Computed values

amorphous 38.9Al2O3·36.1ZrO2·25HfO2; r2SCAN+rVV10 (remark: a learned potential made the glass; this method failed its lab check; its conductivities tend to be low); thermal conductivity at 600 K from Allen-Feldman theory: 1.25 W m⁻¹ K⁻¹
amorphous 74.2HfO2·18.2Nb2O5·7.5Y2O3; r2SCAN+rVV10 (remark: a learned potential made the glass; this method failed its lab check; its conductivities tend to be low); thermal conductivity at 600 K from Allen-Feldman theory: 0.972 W m⁻¹ K⁻¹
amorphous 40.8Al2O3·39.4SiO2·19.7CaO; r2SCAN+rVV10 (remark: a learned potential made the glass; this method failed its lab check; its conductivities tend to be low); thermal conductivity at 100 K from Allen-Feldman theory: 0.476 W m⁻¹ K⁻¹; thermal conductivity at 150 K from Allen-Feldman theory: 0.704 W m⁻¹ K⁻¹; thermal conductivity at 200 K from Allen-Feldman theory: 0.868 W m⁻¹ K⁻¹; thermal conductivity at 250 K from Allen-Feldman theory: 0.986 W m⁻¹ K⁻¹; thermal conductivity at 400 K from Allen-Feldman theory: 1.18 W m⁻¹ K⁻¹; thermal conductivity at 500 K from Allen-Feldman theory: 1.25 W m⁻¹ K⁻¹
amorphous 68.2SiO2·17.6Nb2O5·8.2ZrO2·5.9TiO2; r2SCAN+rVV10 (remark: a learned potential made the glass; this method failed its lab check; its conductivities tend to be low); thermal conductivity at 600 K from Allen-Feldman theory: 0.903 W m⁻¹ K⁻¹
a-Si38C38H24 (ρ = 1.773 g/cm³); r2SCAN+rVV10 (remark: a learned potential made the glass; this method failed its lab check; its conductivities tend to be low); thermal conductivity at 100 K from Allen-Feldman theory: 0.281 W m⁻¹ K⁻¹; thermal conductivity at 150 K from Allen-Feldman theory: 0.414 W m⁻¹ K⁻¹; thermal conductivity at 200 K from Allen-Feldman theory: 0.508 W m⁻¹ K⁻¹; thermal conductivity at 250 K from Allen-Feldman theory: 0.575 W m⁻¹ K⁻¹; thermal conductivity at 400 K from Allen-Feldman theory: 0.685 W m⁻¹ K⁻¹; thermal conductivity at 500 K from Allen-Feldman theory: 0.721 W m⁻¹ K⁻¹
a-Ga12Sb50Te38; r2SCAN+rVV10 (remark: a learned potential made the glass; this method failed its lab check; its conductivities tend to be low); thermal conductivity at 600 K from Allen-Feldman theory: 0.153 W m⁻¹ K⁻¹
a-Ge17S83; r2SCAN+rVV10 (remark: a learned potential made the glass; this method failed its lab check; its conductivities tend to be low); thermal conductivity at 600 K from Allen-Feldman theory: 0.166 W m⁻¹ K⁻¹
amorphous Zr54Si35Hf11 oxide; r2SCAN+rVV10 (remark: a learned potential made the glass; this method failed its lab check; its conductivities tend to be low); thermal conductivity at 600 K from Allen-Feldman theory: 0.983 W m⁻¹ K⁻¹
amorphous Al67Si33 oxide; r2SCAN+rVV10 (remark: a learned potential made the glass; this method failed its lab check; its conductivities tend to be low); thermal conductivity at 600 K from Allen-Feldman theory: 1.42 W m⁻¹ K⁻¹
amorphous 51.5SnO2·17In2O3·19.9ZnO·11.7WO3; r2SCAN+rVV10 (remark: a learned potential made the glass; this method failed its lab check; its conductivities tend to be low); thermal conductivity at 100 K from Allen-Feldman theory: 0.418 W m⁻¹ K⁻¹; thermal conductivity at 150 K from Allen-Feldman theory: 0.548 W m⁻¹ K⁻¹; thermal conductivity at 200 K from Allen-Feldman theory: 0.637 W m⁻¹ K⁻¹; thermal conductivity at 250 K from Allen-Feldman theory: 0.699 W m⁻¹ K⁻¹; thermal conductivity at 400 K from Allen-Feldman theory: 0.797 W m⁻¹ K⁻¹; thermal conductivity at 500 K from Allen-Feldman theory: 0.826 W m⁻¹ K⁻¹
amorphous Sb34As22Se44; r2SCAN+rVV10 (remark: a learned potential made the glass; this method failed its lab check; its conductivities tend to be low); thermal conductivity at 600 K from Allen-Feldman theory: 0.162 W m⁻¹ K⁻¹
a-Ge35As17Se48; r2SCAN+rVV10 (remark: a learned potential made the glass; this method failed its lab check; its conductivities tend to be low); thermal conductivity at 600 K from Allen-Feldman theory: 0.184 W m⁻¹ K⁻¹